First-principles data

Compound & Space group & Case & Functional & Result \\
\hline
VRuNi & P-6m2 & - & r²SCAN+rVV10 & electronic density of states near the Fermi level (within about 0.2 eV) 0.892 states/eV per atom; average electron speed at the Fermi level 3.076 10⁵ m/s \\
Ag1 Ni1 Sc2 & P4/mmm & - & WC & electronic density of states near the Fermi level (within about 0.2 eV) 0.789 states/eV per atom; average electron speed at the Fermi level 4.303 10⁵ m/s \\
N4 Nb2 Ti1 Zr1 & Pmm2 & - & HSEsol+SOC & electronic density of states near the Fermi level (within about 0.2 eV) 0.241 states/eV per atom \\
Ag1 Ge2 Pt1 Sr1 & I-4m2 & - & PBEsol+SOC & electronic density of states near the Fermi level (within about 0.2 eV) 0.486 states/eV per atom \\
Ni1 Ta1 & P4/nmm & - & HSE12s & electronic density of states near the Fermi level (within about 0.2 eV) 0.429 states/eV per atom; average electron speed at the Fermi level 5.092 10⁵ m/s \\
Cr1 Mo1 V2 & Fm-3m & +1.5% [110] uniaxial strain & hybrid DFT (HSE06) & electronic density of states near the Fermi level (within about 0.2 eV) 0.642 states/eV per atom; average electron speed at the Fermi level 6.342 10⁵ m/s \\
As2 Ga1 In2 Sb1 & P3m1 & +0.8% [0001] uniaxial strain & DFT (PBEsol) & electronic density of states near the Fermi level (within about 0.2 eV) 0.071 states/eV per atom; strain energy per atom 0.510 meV per atom; axial stress under uniaxial loading (tensile positive) 0.713 GPa \\
Fe2 Ti3 Zn1 & P4/mmm & at 7.5 gigapascals & hybrid DFT (HSE06) & electronic density of states near the Fermi level (within about 0.2 eV) 0.158 states/eV per atom \\
Ag2 As3 Cu1 Sr3 & R32 & at 4 gigapascals & DFT (r2SCAN) & electronic density of states near the Fermi level (within about 0.2 eV) 0.132 states/eV per atom \\
Ba2 O6 Ta1 Ti1 & P4/mmm & - & rMS-RPBEl & electronic density of states near the Fermi level (within about 0.2 eV) 0.227 states/eV per atom \\
Ga1 Sr1 Y1 & P4/nmm & - & MS-B86bl & electronic density of states near the Fermi level (within about 0.2 eV) 0.538 states/eV per atom \\
O1 Se2 V1 Y1 & C2/m & at 10 gigapascals & MS0 & electronic density of states near the Fermi level (within about 0.2 eV) 0.046 states/eV per atom; spin polarization near the Fermi level 72.33 %; largest atomic spin magnetic moment 1.872 μ_B \\